Calculated properties

* Pb4CdS5 [I4/m], (001) surface, 11.7 Å film: r²SCAN+rVV10 E_vac − E_CBM 2.86 eV
* Sc2TiO5 [Cmcm], (001) surface, 20.0 Å film: HSE03 E_vac − E_CBM 3.53 eV